Relaxed structures from a DFT study of a Ga vacancy near the interface of HfO2 on GaAs(110)

They can include metastable forms and reference structures, such as a clean host or a free molecule. Learned potentials proposed many of the starting structures, and made any amorphous part.

A periodic cell (As48Ga47H4Hf39O78, charge +1), relaxed in r2SCAN:
216
Lattice="11.3358 0 0 0 12.0234 0 -0.0142 0.5917 27.5038" pbc="T T T"
Ga 8.262 2.237 0.078
As 1.274 0.064 0.32
As 6.914 4.325 0.283
Ga 2.839 2.01 0.445
As 1.318 3.989 0.418
Ga 8.693 10.342 0.436
Ga 8.503 6.132 0.603
As 7.351 8.286 0.638
Ga 2.796 10.188 0.612
Ga 2.6 5.97 0.809
As 1.381 8.097 0.808
Ga 5.872 0.109 2.092
As 9.825 2.104 2.227
Ga 10.968 8.169 2.347
Ga 0.063 0.155 2.423
As 4.331 2.062 2.405
Ga 11.329 4.002 2.432
Ga 5.684 4.134 2.412
As 4.361 6.22 2.445
Ga 5.681 8.35 2.47
As 4.303 10.313 2.476
As 9.922 6.037 2.582
As 9.889 10.262 2.595
As 7.036 0.166 4.305
Ga 8.496 2.137 4.325
Ga 2.972 1.948 4.442
As 1.443 3.974 4.412
As 7.089 4.155 4.431
Ga 3.129 5.718 4.444
As 7.067 8.191 4.48
As 1.372 12.036 4.549
Ga 8.48 6.18 4.565
Ga 8.433 10.225 4.571
As 2.194 9.645 4.767
Ga 5.586 12.145 6.292
As 9.889 2.256 6.353
Ga 5.684 4.126 6.445
Ga 0.001 4.251 6.41
As 10.097 6.384 6.389
Ga 5.602 8.207 6.433
Ga 0.282 8.548 6.387
As 4.038 10.133 6.431
Ga 11.26 0.247 6.534
As 4.241 2.143 6.5
As 4.236 6.162 6.518
As 9.874 10.263 6.539
Ga 8.439 2.178 8.341
As 7.018 12.162 8.324
As 1.42 4.183 8.392
As 7.1 4.237 8.428
Ga 8.562 6.264 8.376
As 7.03 8.213 8.442
Ga 2.801 2.157 8.502
Ga 2.795 6.194 8.539
As 1.404 8.199 8.542
Ga 8.474 10.195 8.535
As 1.365 12.203 8.53
Ga 2.79 10.202 8.553
As 9.909 2.199 10.325
Ga 5.641 12.212 10.348
Ga 0.004 4.197 10.366
Ga 5.619 4.208 10.431
As 9.885 6.183 10.436
As 4.223 2.183 10.486
As 4.23 6.219 10.526
Ga -0.002 8.148 10.548
Ga 5.619 8.238 10.461
As 4.191 10.234 10.518
As 9.946 10.168 10.524
Ga 11.307 12.219 10.57
As 7.242 12.194 12.209
Ga 8.456 2.285 12.26
As 1.475 4.174 12.325
As 6.996 4.202 12.439
Ga 8.349 6.219 12.356
As 6.994 8.234 12.458
Ga 8.532 10.13 12.518
Ga 2.7 10.217 12.524
Ga 2.88 2.15 12.591
As 1.422 8.123 12.57
As 1.335 12.245 12.649
Ga 2.928 6.146 12.652
Ga 5.638 12.112 13.938
As 9.979 2.337 14.204
Ga 11.286 4.493 14.153
As 9.643 6.246 14.399
Ga 11.15 8.198 14.421
As 4.129 10.233 14.427
Ga 5.662 4.169 14.532
Ga 5.614 8.245 14.511
As 4.309 2.076 14.576
Ga 11.097 12.233 14.636
As 4.258 6.188 14.749
As 9.766 10.197 14.687
H 8.92 2.402 15.282
O 1.127 5.043 15.429
O 6.467 11.689 15.593
H 6.576 8.465 15.72
O 7.006 4.137 15.95
O 0.391 8.017 16.311
O 0.073 0.73 16.514
Hf 4.365 11.933 16.627
Hf 8.316 5.624 16.729
Hf 1.562 6.254 16.813
O 8.655 7.902 17.21
O 9.059 3.83 17.299
Hf 10.235 9.07 17.332
O 6.52 6.311 17.433
Hf 7.235 11.627 17.376
O 3.079 1.195 17.477
O 5.853 1.207 17.468
O 2.726 10.757 17.486
Hf 10.386 2.343 17.643
Hf 6.922 2.877 17.616
O 3.233 7.496 17.635
O 8.528 1.322 17.681
O 2.888 4.921 17.698
O 5.374 10.52 17.784
O 8.977 10.665 17.812
O 5.092 3.792 17.861
Hf 4.631 5.95 18.018
O 0.242 5.543 18.052
Hf 1.291 12.201 18.061
O 1.08 2.472 18.204
Hf 3.208 3.029 18.379
Hf 3.701 9.303 18.477
O 8.716 5.96 18.739
O 0.06 10.431 18.683
Hf 7.423 7.581 18.927
O 10.807 0.945 19.133
O 10.625 7.948 19.058
O 5.278 7.772 19.24
O 7.252 11.803 19.486
Hf 10.546 5.94 19.638
Hf 9.328 11.697 19.601
O 7.159 3.228 19.657
O 10.419 3.47 19.671
O 2.15 9.072 19.866
O 7.701 9.285 19.887
O 1.929 0.677 19.99
O 4.341 2.142 20.046
O 2.254 3.755 20.05
O 4.906 5.236 19.987
O 4.197 10.378 20.222
Hf 0.721 2.415 20.434
Hf 0.162 9.164 20.374
Hf 6.277 10.487 20.637
O 7.253 6.825 20.826
Hf 8.781 3.392 20.927
O 8.935 1.253 20.978
Hf 5.53 3.453 20.962
O 0.669 6.388 21.05
O 10.132 10.611 21.097
Hf 3.493 0.583 21.24
O 9.412 5.285 21.227
Hf 5.262 6.806 21.258
O 3.289 7.069 21.453
Hf 2.273 5.165 21.554
O 5.429 12.106 21.616
O 10.046 8.041 21.692
Hf 3.124 9.165 21.74
O 5.293 8.832 21.881
O 0.173 1.279 22.089
O 0.901 3.696 22.117
O 7.224 4.335 22.119
O 4.108 4.271 22.248
O 1.138 8.927 22.243
O 7.538 10.85 22.339
O 2.899 1.856 22.597
Hf 8.188 6.26 22.572
O 3.066 11.056 22.583
O 5.941 2.313 22.708
Hf 9.196 9.578 22.743
Hf 9.678 0.888 22.864
O 9.335 2.988 22.855
Hf 0.211 7.246 23.057
O 5.876 6.501 23.181
O 7.747 8.263 23.344
O 1.789 5.893 23.383
Hf 6.271 12.268 23.403
O 10.006 6.05 23.61
Hf 0.956 2.412 23.745
O 10.047 11.133 23.81
Hf 5.812 8.646 23.911
O 3.538 8.798 23.936
O 7.923 1.135 24.044
Hf 4.232 3.035 23.961
Hf 7.602 3.179 23.994
O 10.246 8.589 24.2
O 5.545 10.597 24.305
O 4.607 0.955 24.5
O 7.823 5.322 24.478
O 10.727 1.439 24.622
Hf 3.434 11.384 24.564
O 1.731 12.426 24.689
O 2.437 3.207 24.845
O 4.012 5.046 24.79
O 0.198 4.215 24.887
O 5.929 3.532 25.016
Hf 5.828 5.68 25.18
O 0.895 7.266 25.186
Hf 2.041 5.245 25.281
Hf 9.83 5.08 25.362
O 0.975 9.848 25.367
Hf 11.315 11.665 25.404
O 5.668 7.616 25.565
Hf 2.584 8.529 25.659
O 8.835 3.368 25.775
Hf 10.756 8.557 26.076
O 3.436 10.292 26.312
O 3.103 6.76 26.457
O 9.762 6.757 26.577
O 10.036 10.412 26.617
H 3.882 2.59 26.798
H 6.455 8.829 26.932
As 7.092 0.694 27.432

A periodic cell (As48Ga47H4Hf39O78, charge +2, net moment 1 μB), relaxed in r2SCAN:
216
Lattice="11.3358 0 0 0 12.0234 0 -0.0142 0.5917 27.5038" pbc="T T T"
As 7.031 0.093 0.01
Ga 8.128 2.294 0.032
As 1.343 0.136 0.274
As 6.879 4.404 0.283
Ga 2.885 2.111 0.446
As 1.342 4.045 0.439
Ga 8.702 10.369 0.469
Ga 8.523 6.162 0.624
Ga 2.646 10.114 0.589
As 1.286 8.069 0.725
As 7.341 8.319 0.666
Ga 2.643 6.032 0.79
Ga 11.127 0.289 2.055
Ga 5.85 0.198 2.216
As 9.752 2.268 2.172
As 4.301 2.104 2.445
Ga 0.003 4.117 2.449
Ga 5.684 4.16 2.423
As 4.323 10.203 2.422
As 4.338 6.185 2.497
Ga 5.731 8.195 2.535
As 9.976 6.162 2.568
As 9.996 10.262 2.593
Ga 11.309 8.211 2.712
Ga 8.5 2.148 4.301
As 7.075 0.17 4.361
Ga 2.876 2.086 4.449
As 1.463 4.128 4.412
As 7.093 4.148 4.432
As 2.781 10.394 4.416
Ga 2.918 6.131 4.489
Ga 8.511 6.14 4.509
As 7.153 8.185 4.502
Ga 8.496 10.244 4.519
As 1.542 8.193 4.576
As 9.932 2.227 6.321
Ga 5.684 0.181 6.376
Ga 0.074 4.201 6.417
As 4.264 10.168 6.392
As 4.253 2.146 6.473
Ga 5.696 4.14 6.451
As 4.293 6.15 6.5
As 9.966 6.187 6.465
Ga 5.703 8.148 6.457
As 9.951 10.171 6.494
Ga 0.065 8.187 6.562
Ga 11.137 0.214 6.815
Ga 8.508 2.175 8.38
As 1.468 4.191 8.406
Ga 2.83 10.179 8.446
As 7.109 12.169 8.365
As 1.454 0.186 8.547
Ga 2.871 2.194 8.495
As 7.1 4.177 8.452
Ga 2.889 6.181 8.523
Ga 8.528 6.186 8.466
As 1.456 8.165 8.544
As 7.089 8.194 8.472
Ga 8.531 10.174 8.542
As 9.977 2.201 10.342
Ga 0.062 4.203 10.389
Ga 5.68 12.194 10.359
As 4.25 2.157 10.499
Ga 5.642 4.176 10.461
As 4.273 6.204 10.537
As 9.928 6.173 10.462
Ga 5.649 8.233 10.47
As 4.209 10.22 10.454
As 9.993 10.156 10.524
Ga 0.048 8.138 10.564
Ga 0.005 12.206 10.605
As 7.276 12.191 12.215
Ga 8.493 2.282 12.267
As 1.52 4.176 12.341
As 7.033 4.196 12.447
Ga 8.379 6.218 12.373
As 7.024 8.235 12.46
Ga 8.559 10.129 12.519
Ga 2.732 10.21 12.5
Ga 2.904 2.142 12.6
As 1.457 8.117 12.58
Ga 2.97 6.146 12.671
As 1.369 12.235 12.662
Ga 5.663 12.117 13.937
As 10.015 2.348 14.206
Ga 11.317 4.509 14.158
As 9.666 6.25 14.411
Ga 11.169 8.204 14.425
As 4.157 10.236 14.402
Ga 5.686 4.174 14.535
Ga 5.645 8.256 14.516
As 4.336 2.078 14.571
Ga 11.105 12.235 14.647
As 9.781 10.2 14.679
As 4.299 6.196 14.755
H 8.956 2.412 15.287
O 1.169 5.083 15.411
O 6.479 11.695 15.59
H 6.608 8.49 15.719
O 7.014 4.144 15.952
O 0.395 8.038 16.311
O 0.071 0.735 16.514
Hf 4.361 11.948 16.623
Hf 8.318 5.638 16.739
Hf 1.554 6.274 16.827
O 8.654 7.91 17.209
O 9.054 3.842 17.308
Hf 10.234 9.082 17.334
O 6.518 6.323 17.431
Hf 7.23 11.636 17.378
O 3.075 1.21 17.471
O 5.845 1.216 17.462
O 2.724 10.771 17.474
Hf 10.38 2.356 17.647
Hf 6.916 2.887 17.616
O 3.227 7.511 17.627
O 8.523 1.333 17.681
O 2.878 4.939 17.706
O 5.368 10.532 17.778
O 8.973 10.676 17.807
O 5.084 3.805 17.855
O 0.212 5.546 18.032
Hf 4.626 5.963 18.011
Hf 1.289 12.212 18.06
O 1.074 2.485 18.202
Hf 3.199 3.043 18.379
Hf 3.695 9.317 18.474
O 8.705 5.975 18.747
O 0.057 10.443 18.678
Hf 7.415 7.599 18.926
O 10.802 0.959 19.134
O 10.627 7.957 19.051
O 5.269 7.788 19.236
O 7.246 11.819 19.485
Hf 10.539 5.948 19.636
Hf 9.321 11.712 19.596
O 7.148 3.243 19.654
O 10.412 3.486 19.672
O 2.145 9.087 19.862
O 7.691 9.302 19.888
O 1.92 0.691 19.99
O 4.329 2.159 20.043
O 2.241 3.769 20.05
O 4.893 5.254 19.984
O 4.187 10.398 20.218
Hf 0.711 2.428 20.436
Hf 0.157 9.176 20.368
Hf 6.266 10.507 20.634
O 7.241 6.843 20.824
Hf 8.769 3.411 20.92
O 8.923 1.273 20.974
Hf 5.516 3.476 20.955
O 0.662 6.405 21.041
O 10.123 10.621 21.086
Hf 3.483 0.603 21.24
O 9.403 5.301 21.229
Hf 5.249 6.828 21.252
O 3.277 7.089 21.46
Hf 2.262 5.181 21.551
O 5.42 12.127 21.612
O 10.033 8.051 21.681
Hf 3.114 9.186 21.737
O 5.281 8.854 21.879
O 0.154 1.297 22.091
O 0.887 3.713 22.119
O 7.205 4.355 22.109
O 4.093 4.286 22.244
O 1.129 8.942 22.238
O 7.524 10.867 22.342
O 2.881 1.876 22.596
Hf 8.175 6.278 22.566
O 3.057 11.076 22.583
O 5.924 2.333 22.712
Hf 9.184 9.591 22.726
Hf 9.654 0.918 22.86
O 9.311 3.01 22.856
Hf 0.195 7.262 23.048
O 5.857 6.525 23.179
O 7.739 8.278 23.336
O 1.767 5.906 23.379
Hf 6.254 12.283 23.402
O 9.987 6.07 23.616
Hf 0.942 2.429 23.743
O 10.032 11.155 23.794
Hf 5.809 8.672 23.908
O 3.531 8.841 23.947
Hf 4.21 3.054 23.957
Hf 7.564 3.198 23.976
O 7.9 1.154 24.053
O 10.241 8.617 24.183
O 5.536 10.619 24.321
O 4.586 0.97 24.5
O 7.8 5.334 24.47
O 10.709 1.462 24.621
Hf 3.419 11.395 24.566
O 1.714 12.442 24.681
O 3.989 5.063 24.773
O 2.417 3.222 24.855
O 0.172 4.236 24.906
O 5.905 3.554 25.022
Hf 5.801 5.709 25.166
O 0.88 7.289 25.176
Hf 2.021 5.263 25.274
O 0.959 9.877 25.346
Hf 9.796 5.094 25.359
Hf 11.289 11.673 25.365
O 5.686 7.646 25.566
Hf 2.559 8.545 25.653
O 8.791 3.375 25.78
Hf 10.732 8.577 26.068
O 3.413 10.319 26.343
O 3.112 6.78 26.429
O 9.739 6.782 26.57
O 10.011 10.446 26.616
H 3.926 2.651 26.805
H 6.435 8.883 26.964

A periodic cell (As48Ga47H4Hf39O78, charge +2, net moment 1 μB), relaxed in r2SCAN:
216
Lattice="11.3358 0 0 0 12.0234 0 -0.0142 0.5917 27.5038" pbc="T T T"
Ga 8.24 2.312 0.07
As 1.28 0.19 0.343
As 6.915 4.395 0.283
Ga 2.356 10.101 0.322
Ga 2.926 2.086 0.433
As 1.373 4.023 0.442
Ga 8.729 10.354 0.463
Ga 8.539 6.174 0.621
As 7.351 8.331 0.63
Ga 2.714 5.979 0.791
As 1.299 7.993 0.761
Ga 6.152 0.482 2.192
As 9.844 2.178 2.197
Ga 0.035 0.219 2.445
As 4.336 2.116 2.441
Ga 5.716 4.213 2.424
Ga 0.006 4.086 2.457
As 4.364 6.259 2.507
Ga 5.682 8.365 2.476
As 9.978 6.144 2.571
As 9.973 10.254 2.554
Ga 11.268 8.215 2.73
Ga 8.544 2.171 4.312
As 2.939 10.18 4.278
As 7.105 0.144 4.394
As 1.479 4.142 4.412
As 7.097 4.152 4.438
As 1.445 0.169 4.502
Ga 2.955 2.146 4.481
Ga 2.903 6.176 4.488
Ga 8.482 6.161 4.5
As 7.092 8.207 4.474
Ga 8.525 10.188 4.516
As 1.455 8.209 4.634
As 9.942 2.172 6.343
Ga 5.645 0.179 6.377
Ga 0.037 4.173 6.407
As 4.184 10.194 6.435
Ga 0.004 0.165 6.529
As 4.274 2.181 6.506
Ga 5.698 4.175 6.465
As 4.279 6.175 6.499
As 9.936 6.178 6.466
Ga 5.669 8.19 6.459
As 9.926 10.195 6.517
Ga 11.321 8.199 6.616
Ga 8.497 2.171 8.357
As 1.447 4.186 8.394
As 7.085 12.168 8.358
As 1.393 0.19 8.533
Ga 2.833 2.17 8.505
As 7.091 4.176 8.461
Ga 2.864 6.18 8.519
Ga 8.496 6.19 8.467
As 7.066 8.206 8.469
Ga 2.774 10.207 8.495
Ga 8.517 10.181 8.53
As 1.434 8.164 8.555
As 9.953 2.199 10.333
Ga 0.039 4.197 10.376
Ga 5.656 12.193 10.352
As 4.229 2.156 10.499
Ga 5.621 4.175 10.457
As 4.252 6.201 10.532
As 9.91 6.173 10.457
Ga 5.629 8.228 10.466
As 4.193 10.215 10.468
As 9.977 10.158 10.52
Ga 0.028 8.137 10.568
Ga 11.328 12.209 10.581
As 7.263 12.185 12.202
Ga 8.476 2.278 12.255
As 1.501 4.168 12.331
As 7.016 4.193 12.444
Ga 8.364 6.213 12.366
As 7.008 8.229 12.458
Ga 8.547 10.121 12.509
Ga 2.718 10.21 12.503
Ga 2.887 2.135 12.598
As 1.446 8.113 12.578
Ga 2.95 6.137 12.662
As 1.351 12.232 12.651
Ga 5.653 12.11 13.925
As 9.996 2.333 14.198
Ga 11.301 4.491 14.15
As 9.659 6.243 14.402
Ga 11.163 8.197 14.415
As 4.146 10.231 14.404
Ga 5.676 4.165 14.528
Ga 5.631 8.248 14.512
As 4.326 2.071 14.569
Ga 11.103 12.225 14.63
As 9.774 10.192 14.676
As 4.283 6.186 14.751
H 8.936 2.394 15.277
O 1.146 5.047 15.418
O 6.479 11.689 15.579
H 6.588 8.476 15.723
O 7.015 4.134 15.944
O 0.402 8.021 16.303
O 0.078 0.728 16.503
Hf 4.37 11.94 16.61
Hf 8.325 5.622 16.723
Hf 1.567 6.258 16.805
O 8.663 7.9 17.2
O 9.063 3.829 17.294
Hf 10.242 9.07 17.317
O 6.529 6.312 17.424
Hf 7.238 11.624 17.361
O 3.085 1.199 17.466
O 5.858 1.205 17.455
O 2.732 10.762 17.466
Hf 10.391 2.343 17.627
Hf 6.927 2.876 17.605
O 3.242 7.5 17.617
O 8.537 1.318 17.675
O 2.892 4.926 17.692
O 5.38 10.521 17.769
O 8.979 10.662 17.799
O 5.098 3.793 17.852
O 0.243 5.543 18.038
Hf 4.637 5.953 17.999
Hf 1.298 12.205 18.046
O 1.085 2.477 18.192
Hf 3.211 3.034 18.366
Hf 3.706 9.308 18.454
O 8.721 5.961 18.735
O 0.064 10.438 18.667
Hf 7.431 7.585 18.913
O 10.635 7.951 19.044
O 10.814 0.954 19.123
O 5.283 7.775 19.229
O 7.258 11.807 19.473
O 7.162 3.233 19.645
Hf 10.552 5.941 19.626
Hf 9.333 11.703 19.576
O 10.424 3.479 19.663
O 2.155 9.073 19.846
O 7.704 9.286 19.883
O 1.929 0.68 19.979
O 4.343 2.146 20.036
O 2.256 3.757 20.04
O 4.903 5.24 19.978
O 4.197 10.385 20.203
Hf 0.722 2.419 20.419
Hf 0.168 9.173 20.353
Hf 6.278 10.493 20.615
O 7.258 6.827 20.814
Hf 8.782 3.401 20.909
Hf 5.532 3.462 20.944
O 8.933 1.263 20.962
O 0.674 6.388 21.041
O 10.131 10.616 21.076
Hf 3.496 0.591 21.221
O 9.418 5.289 21.223
Hf 5.266 6.817 21.236
O 3.292 7.074 21.447
Hf 2.28 5.166 21.542
O 5.431 12.11 21.601
O 10.05 8.043 21.671
Hf 3.127 9.169 21.712
O 5.296 8.842 21.866
O 0.169 1.284 22.079
O 0.906 3.698 22.112
O 7.221 4.338 22.105
O 4.106 4.265 22.238
O 1.143 8.933 22.226
O 7.538 10.852 22.332
O 2.897 1.853 22.59
Hf 8.188 6.261 22.556
O 3.065 11.06 22.563
O 5.944 2.316 22.703
Hf 9.199 9.579 22.713
Hf 9.668 0.907 22.839
O 9.327 2.995 22.846
Hf 0.214 7.248 23.03
O 5.876 6.51 23.166
O 7.759 8.264 23.331
O 1.788 5.894 23.375
Hf 6.272 12.267 23.386
O 10.005 6.065 23.608
Hf 0.96 2.412 23.728
O 10.054 11.144 23.778
Hf 4.233 3.035 23.945
Hf 5.828 8.657 23.89
O 3.545 8.814 23.918
O 7.919 1.135 24.047
Hf 7.587 3.181 23.976
O 10.266 8.613 24.176
O 5.544 10.604 24.306
O 4.604 0.953 24.488
O 7.819 5.319 24.465
Hf 3.431 11.386 24.532
O 10.722 1.453 24.611
O 1.725 12.424 24.681
O 2.436 3.199 24.846
O 4.009 5.041 24.764
O 0.193 4.224 24.897
O 5.925 3.537 25.013
Hf 5.82 5.693 25.155
O 0.904 7.287 25.164
Hf 9.816 5.088 25.349
Hf 2.039 5.23 25.265
O 0.986 9.873 25.386
Hf 11.287 11.668 25.35
O 5.676 7.63 25.546
Hf 2.587 8.493 25.615
O 8.824 3.368 25.779
Hf 10.746 8.568 26.06
O 3.419 10.295 26.311
O 3.136 6.752 26.422
O 9.77 6.767 26.562
O 10.03 10.441 26.596
H 3.957 2.614 26.787
H 6.471 8.88 26.912
As 7.078 0.713 27.478

A periodic cell (As48Ga47H4Hf39O78, charge +2, net moment 1 μB), relaxed in r2SCAN:
216
Lattice="11.3358 0 0 0 12.0234 0 -0.0142 0.5917 27.5038" pbc="T T T"
As 7.086 0.119 0.009
Ga 8.226 2.281 0.093
As 1.243 0.117 0.321
As 6.927 4.388 0.31
Ga 2.836 2.041 0.439
As 1.342 4.039 0.451
Ga 8.719 10.361 0.489
Ga 2.64 10.153 0.567
Ga 8.543 6.17 0.652
As 1.292 8.084 0.741
As 7.349 8.315 0.67
Ga 2.632 6.035 0.801
Ga 5.882 0.228 2.2
As 9.834 2.174 2.221
As 4.409 10.264 2.269
Ga 0.068 0.206 2.45
As 4.3 2.134 2.429
Ga 5.665 4.177 2.41
Ga 11.314 4.088 2.459
As 4.316 6.215 2.523
Ga 5.714 8.221 2.519
As 9.995 6.171 2.596
As 9.981 10.253 2.576
Ga 0.007 8.235 2.77
Ga 8.519 2.153 4.305
As 7.078 0.181 4.364
Ga 2.904 2.128 4.444
As 1.455 4.17 4.415
As 7.083 4.17 4.426
As 1.49 0.149 4.459
Ga 2.846 6.222 4.498
Ga 8.487 6.164 4.507
As 7.104 8.211 4.518
Ga 8.508 10.226 4.508
As 1.597 8.355 4.623
As 9.928 2.198 6.33
As 4.09 10.186 6.278
Ga 5.599 12.139 6.326
Ga 0.049 0.178 6.433
Ga 0.027 4.184 6.395
Ga 5.685 4.161 6.441
As 4.263 2.178 6.47
As 4.273 6.192 6.49
As 9.942 6.202 6.469
Ga 0.052 8.202 6.503
Ga 5.614 8.239 6.453
As 9.947 10.211 6.497
Ga 8.498 2.159 8.337
As 7.068 12.176 8.331
As 1.448 4.199 8.38
As 7.089 4.195 8.442
Ga 8.495 6.205 8.448
Ga 2.837 10.205 8.391
As 1.396 0.187 8.496
Ga 2.831 2.165 8.462
Ga 2.855 6.199 8.495
As 1.426 8.2 8.526
As 7.064 8.229 8.451
Ga 8.528 10.195 8.495
As 9.953 2.205 10.322
Ga 5.657 12.187 10.332
Ga 0.044 4.199 10.356
Ga 5.626 4.176 10.441
As 9.91 6.187 10.445
Ga 5.64 8.238 10.446
As 4.188 10.223 10.442
As 4.233 2.165 10.466
As 4.257 6.218 10.507
Ga 0.037 8.146 10.543
As 9.974 10.181 10.505
Ga 0.019 12.211 10.553
As 7.27 12.194 12.182
Ga 8.498 2.276 12.263
As 1.512 4.179 12.312
As 7.027 4.197 12.427
Ga 8.382 6.213 12.366
As 7.022 8.236 12.443
Ga 8.565 10.123 12.52
Ga 2.725 10.208 12.482
Ga 2.9 2.135 12.575
Ga 2.97 6.141 12.639
As 1.442 8.12 12.567
As 1.357 12.238 12.645
Ga 5.679 12.062 13.935
As 10.02 2.355 14.199
Ga -0.002 4.516 14.151
As 9.664 6.245 14.408
Ga 11.171 8.19 14.431
As 4.154 10.213 14.39
As 4.374 2.066 14.519
Ga 5.707 4.158 14.537
Ga 5.65 8.241 14.507
Ga 11.109 12.241 14.647
As 4.314 6.181 14.708
As 9.79 10.201 14.669
H 8.972 2.42 15.289
O 1.193 5.118 15.387
O 6.493 11.678 15.585
H 6.605 8.473 15.715
O 7.021 4.132 15.949
O 0.395 8.036 16.311
O 0.072 0.73 16.512
Hf 4.371 11.932 16.627
Hf 8.326 5.635 16.752
Hf 1.553 6.269 16.845
O 8.658 7.895 17.213
O 9.05 3.832 17.316
O 3.076 1.212 17.436
O 6.521 6.307 17.429
Hf 10.238 9.069 17.351
Hf 7.242 11.628 17.384
O 5.848 1.204 17.455
O 2.737 10.764 17.478
Hf 6.921 2.878 17.623
O 3.235 7.495 17.615
O 8.522 1.325 17.678
Hf 10.383 2.35 17.665
O 2.881 4.927 17.705
O 5.085 3.794 17.844
O 5.373 10.519 17.767
O 8.984 10.67 17.806
O 0.197 5.526 18.019
Hf 4.635 5.946 18.029
Hf 1.293 12.202 18.059
O 1.077 2.474 18.202
Hf 3.203 3.029 18.386
Hf 3.705 9.3 18.482
O 0.069 10.428 18.68
O 8.707 5.965 18.756
Hf 7.411 7.585 18.941
O 10.806 0.942 19.135
O 10.637 7.942 19.055
O 5.271 7.769 19.235
O 7.249 11.802 19.484
Hf 10.545 5.932 19.645
Hf 9.325 11.698 19.613
O 7.154 3.228 19.659
O 10.417 3.47 19.677
O 2.157 9.072 19.863
O 7.702 9.293 19.881
O 1.937 0.687 19.979
O 4.34 2.15 20.036
O 4.917 5.236 19.983
O 2.247 3.759 20.054
O 4.207 10.376 20.219
Hf 0.72 2.415 20.447
Hf 0.168 9.159 20.381
Hf 6.28 10.49 20.653
O 7.245 6.835 20.835
Hf 8.774 3.399 20.936
O 8.932 1.256 20.979
Hf 5.527 3.455 20.97
O 0.671 6.391 21.038
O 10.136 10.607 21.094
Hf 3.492 0.592 21.244
O 9.409 5.29 21.231
Hf 5.256 6.795 21.28
O 3.286 7.071 21.454
Hf 2.263 5.168 21.563
O 5.429 12.118 21.614
O 10.047 8.042 21.689
Hf 3.128 9.169 21.745
O 5.295 8.83 21.882
O 0.166 1.283 22.095
O 0.889 3.701 22.122
O 7.217 4.345 22.12
O 4.111 4.29 22.247
O 1.143 8.925 22.24
O 7.537 10.86 22.343
O 2.897 1.872 22.59
Hf 8.184 6.268 22.583
O 3.061 11.065 22.577
O 5.935 2.324 22.717
Hf 9.198 9.58 22.746
Hf 9.666 0.899 22.872
O 9.321 2.995 22.86
Hf 0.205 7.253 23.068
O 5.87 6.508 23.197
O 7.745 8.27 23.343
O 1.778 5.894 23.387
Hf 6.262 12.278 23.409
O 9.998 6.054 23.62
Hf 0.946 2.422 23.756
O 10.036 11.145 23.81
Hf 5.809 8.659 23.921
O 3.539 8.813 23.941
Hf 4.226 3.05 23.967
Hf 7.591 3.189 24.007
O 7.911 1.143 24.061
O 10.254 8.6 24.192
O 5.538 10.61 24.31
O 4.597 0.968 24.502
O 7.815 5.329 24.486
O 10.711 1.455 24.625
Hf 3.417 11.4 24.564
O 1.717 12.45 24.682
O 2.429 3.219 24.848
O 4.008 5.054 24.791
O 0.186 4.228 24.912
O 5.921 3.542 25.03
Hf 5.821 5.695 25.196
O 0.89 7.28 25.181
Hf 2.035 5.258 25.292
O 0.962 9.875 25.348
Hf 9.817 5.095 25.38
Hf 11.301 11.676 25.4
O 5.693 7.633 25.577
Hf 2.564 8.542 25.663
O 8.817 3.377 25.795
Hf 10.741 8.577 26.089
O 3.415 10.321 26.314
O 3.119 6.776 26.437
O 9.751 6.782 26.585
O 10.011 10.432 26.616
H 3.89 2.607 26.804
H 6.446 8.839 26.969
